Compound & Space group & Theory & Result & measured \\
\hline
ErNiSn & P63mc & r2SCAN & shear modulus 46 GPa; Young's modulus 119 GPa & - \\
TiW4C5 & R-3m & r2SCAN & shear modulus 263 GPa; Young's modulus 639 GPa & - \\
Ni4Ge3Si & P21/m & r2SCAN & shear modulus 75 GPa; Young's modulus 195 GPa & - \\
Zr3C2Te & R-3m & r2SCAN & shear modulus 111 GPa; Young's modulus 272 GPa & - \\
CaLaSi2 & Amm2 & r2SCAN & shear modulus 44 GPa; Young's modulus 107 GPa & - \\
NbNi4Bi & P4/nmm & r2SCAN & shear modulus 40 GPa; Young's modulus 102 GPa & - \\
NbIn4 & Im-3m & r2SCAN & shear modulus 37 GPa; Young's modulus 92 GPa & - \\
Mg2CdZnSe4 & I-42m & r2SCAN+rVV10 & shear modulus 19 GPa; Young's modulus 50 GPa & - \\
Ta3Ga2N2 & P-6m2 & r2SCAN & shear modulus 130 GPa; Young's modulus 325 GPa & - \\
Fe2TaN3 & Cmc21 & r2SCAN & shear modulus 55 GPa; Young's modulus 144 GPa & - \\
ZrTa2O7 & C2/c & r2SCAN & shear modulus 78 GPa; Young's modulus 200 GPa & - \\
Ba6Pt2Se & C2/m & r2SCAN+rVV10 & shear modulus 7 GPa; Young's modulus 17 GPa & - \\
Fe2Co3 & I4/mmm & r2SCAN & shear modulus 122 GPa; Young's modulus 304 GPa & - \\
Sr4PdCd3 & P4/mmm & r2SCAN+rVV10 & shear modulus 16 GPa; Young's modulus 41 GPa & - \\
ZnAl2SiN4 & Pmn21 & r2SCAN & shear modulus 130 GPa; Young's modulus 323 GPa & - \\
NaSc2S3 & P63/mmc & r2SCAN & shear modulus 39 GPa; Young's modulus 98 GPa & - \\
LiW4Si9P15 & P-3m1 & r2SCAN+rVV10 & shear modulus 37 GPa; Young's modulus 91 GPa & - \\
Ni3Bi2S2 & I213 & r2SCAN+rVV10 & shear modulus 25 GPa; Young's modulus 69 GPa & - \\
tantalum (Ta) & P6/mmm & r2SCAN & shear modulus 43 GPa; Young's modulus 121 GPa & Ta (Im-3m): shear modulus = 69 GPa (0 K), Young's modulus = 186.33 GPa (0.08 mm wire) \\
Mg10Mn3O16 & C2/m & r2SCAN+U & shear modulus 94 GPa; Young's modulus 235 GPa & - \\
NbGa2Al & I4/mmm & r2SCAN & shear modulus 105 GPa; Young's modulus 250 GPa & - \\
RaSiC3 & P6/mmm & r2SCAN & shear modulus 49 GPa; Young's modulus 126 GPa & - \\
ScHf8TiN12 & C2/m & LDA & shear modulus 167 GPa; Young's modulus 408 GPa & - \\
V13S24 & C2/m & r2SCAN & shear modulus 13 GPa; Young's modulus 32 GPa & - \\
ZnTi6N4 & Cmcm & r2SCAN & shear modulus 128 GPa; Young's modulus 320 GPa & - \\
LiPd2ScSe2 & I-42d & r2SCAN & shear modulus 17 GPa; Young's modulus 47 GPa & - \\
Ni8CrNb15O48 & P1 & r2SCAN+U & shear modulus 77 GPa; Young's modulus 201 GPa & - \\
PdRhO4 & P2/m & r2SCAN & shear modulus 98 GPa; Young's modulus 256 GPa & - \\
AgSc15O16(SeO3)8 & P1 & r2SCAN & shear modulus 50 GPa & - \\
Li2H4TeO6 & P1 & r2SCAN+rVV10 & shear modulus 32 GPa; Young's modulus 81 GPa & - \\
RbNi12CuZn9Sb2 & P4/mmm & r2SCAN & shear modulus 42 GPa; Young's modulus 109 GPa & - \\
Sc4BiAs3 & Pm-3m & r2SCAN+rVV10 & shear modulus 54 GPa; Young's modulus 134 GPa & - \\